Q: What does HSE give for K3Cd2PdF9 (space group P-3m1)?
A: The calculated smallest valence-to-conduction band separation at the same k-point is 3.82 eV.

Q: What does HSE give for K2UOSe3 (space group Immm)?
A: The calculated smallest valence-to-conduction band separation at the same k-point is 1.21 eV, the calculated fundamental gap including spin–orbit effects is 0.87 eV and the calculated direct gap E_g,dir with spin-orbit coupling included is 0.87 eV.

Task: estimate the HSE result for BaSr(O2)2 (space group C2/m).
Answer: calculated smallest valence-to-conduction band separation at the same k-point 4.70 eV and calculated fundamental gap including spin–orbit effects 4.70 eV

Task: estimate the HSE result for TlRh(SO4)2 (space group C2/m).
Answer: calculated smallest valence-to-conduction band separation at the same k-point 3.37 eV, calculated fundamental gap including spin–orbit effects 3.30 eV and calculated direct gap E_g,dir with spin-orbit coupling included 3.38 eV

Task: estimate the HSE result for Ba4Al3TiO4(PO4)4F4 (space group P-1).
Answer: calculated smallest valence-to-conduction band separation at the same k-point 0.70 eV

Q: What does HSE give for Pr2Ir2O7 (space group Fd-3m) (remark: 4f levels left out)?
A: The calculated smallest valence-to-conduction band separation at the same k-point is 0.87 eV.

Task: estimate the HSE result for C3H14N2O11S2U (space group P-1).
Answer: calculated smallest valence-to-conduction band separation at the same k-point 4.45 eV, calculated fundamental gap including spin–orbit effects 4.18 eV and calculated direct gap E_g,dir with spin-orbit coupling included 4.18 eV

Task: estimate the HSE result for MnAl2Sb2(PO4)6 (space group R-3).
Answer: calculated smallest valence-to-conduction band separation at the same k-point 5.30 eV and calculated fundamental gap including spin–orbit effects 5.31 eV

Task: estimate the r²SCAN+rVV10 result for BaZnTiSe4 (space group P4/nbm).
Answer: calculated smallest valence-to-conduction band separation at the same k-point 2.23 eV

Task: estimate the HSE result for ZnGaON (space group Pmc2_1).
Answer: calculated smallest valence-to-conduction band separation at the same k-point 2.67 eV and calculated fundamental gap including spin–orbit effects 2.66 eV

Task: estimate the r²SCAN+rVV10 result for LiPH2Se2 (space group C2/m).
Answer: calculated smallest valence-to-conduction band separation at the same k-point 1.82 eV

Task: estimate the HSE result for Cs2Ce2HfSe6 (space group C2/m).
Answer: calculated smallest valence-to-conduction band separation at the same k-point 2.86 eV

Task: estimate the HSE result for NaLaZr2O6 (space group Imm2).
Answer: calculated smallest valence-to-conduction band separation at the same k-point 5.38 eV and calculated fundamental gap including spin–orbit effects 5.26 eV

Q: What does HSE give for C22H44N2O4 (space group P-1)?
A: The calculated smallest valence-to-conduction band separation at the same k-point is 6.84 eV and the calculated fundamental gap including spin–orbit effects is 6.84 eV.

Task: estimate the HSE result for Rb3YPu2O9 (space group P3m1).
Answer: calculated smallest valence-to-conduction band separation at the same k-point 2.81 eV

Task: estimate the HSE result for C12H13N5O5 (space group P2_1).
Answer: calculated smallest valence-to-conduction band separation at the same k-point 4.02 eV and calculated fundamental gap including spin–orbit effects 3.93 eV

Task: estimate the HSE result for Ca3SbP (space group C2/m).
Answer: calculated smallest valence-to-conduction band separation at the same k-point 1.33 eV, calculated fundamental gap including spin–orbit effects 1.29 eV and calculated direct gap E_g,dir with spin-orbit coupling included 1.29 eV

Task: estimate the HSE result for Co5(P2O7)4 (space group P-1).
Answer: calculated smallest valence-to-conduction band separation at the same k-point 0.26 eV

Task: estimate the r²SCAN+rVV10 result for Cs2NdTbS4 (space group P-3m1) (remark: 4f levels left out).
Answer: calculated smallest valence-to-conduction band separation at the same k-point 2.88 eV

Task: estimate the HSE result for Ag2BiScSe4 (space group P2/m).
Answer: calculated smallest valence-to-conduction band separation at the same k-point 1.68 eV, calculated fundamental gap including spin–orbit effects 0.69 eV and calculated direct gap E_g,dir with spin-orbit coupling included 1.39 eV

Q: What does HSE give for CdGaAlSe3S (space group P1)?
A: The calculated smallest valence-to-conduction band separation at the same k-point is 3.03 eV and the calculated fundamental gap including spin–orbit effects is 2.94 eV.

Q: What does r²SCAN+rVV10 give for Sr4HfP4 (space group P-43n)?
A: The calculated smallest valence-to-conduction band separation at the same k-point is 1.86 eV and the calculated fundamental gap including spin–orbit effects is 1.84 eV.

Task: estimate the HSE result for C10H10Br4 (space group P21/c).
Answer: calculated smallest valence-to-conduction band separation at the same k-point 3.92 eV and calculated fundamental gap including spin–orbit effects 3.78 eV

Task: estimate the HSE result for BaSr2Ge3O9 (space group P-1).
Answer: calculated smallest valence-to-conduction band separation at the same k-point 5.09 eV and calculated fundamental gap including spin–orbit effects 5.10 eV